Simulation summary

crystal	space group	theory	result
triclinic C$_{16}$H$_{28}$Mg$_{3}$N$_{2}$O$_{24}$	P$\bar{1}$, triclinic	r²SCAN+rVV10 shifted to the HSE06 gap	refractive index at 589 nm (nearly perpendicular to the bc plane) 1.48; refractive index at 589 nm (at 5° from b) 1.77; refractive index at 589 nm (nearly perpendicular to the ab plane) 1.79
RbNaLiP	R3m	r²SCAN+rVV10 shifted to the HSE06 gap	refractive index at 589 nm (across c) 2.57; refractive index at 589 nm (along c) 3.22